DFT results

Hf₀.₅Zr₀.₅O₂ in the tetragonal P42/nmc structure with Gd replacing 6.25% of the cations, charge-balanced by vacancies on 1.56% of the O sites (clamped to the polar phase's (001) plane at +3% biaxial strain, in its own lowest orientation, one quasi-random Hf15Zr15Gd2O63 cell) was studied in DFT-PBEsol (remark: the same calculation in r2SCAN+rVV10 missed its lab check; the tetragonal cell is distorted, and is tetragonal only on average), where its one third of the trace of the static dielectric tensor at fixed strain equals 26.4, its clamped out-of-plane static dielectric constant with the c axis lying in the film plane equals 25.9, its lowest principal static dielectric constant at constant strain equals 22.9, its intermediate principal static dielectric constant (strain-clamped) equals 26.2 and its maximum principal value of the clamped static dielectric tensor (constant strain) equals 30.2.
Within DFT (LDA), rutile TiO₂ with 2 Ti replaced by La and 1 oxygen vacancy in a supercell of 8 formula units (lowest arrangement found, (110) film at -2% biaxial strain, space group P1, the ideal rutile cell's axes a ≤ b, single domain at 0 K and fixed strain) (remark: the same calculation in r2SCAN+rVV10 missed its lab check; the rutile cell is probably only metastable; the rutile cell is partly reconstructed; for one orientation of the dopants; undoped rutile TiO2 comes out much too soft) is found to have a ⟨ε_s⟩ of 23.7, a static ε_r perpendicular to the film surface of 13.4, a total (electronic + ionic) dielectric constant along a of 19.9, a b-axis static dielectric constant of 20.3 and a static permittivity parallel to the c axis of 30.8.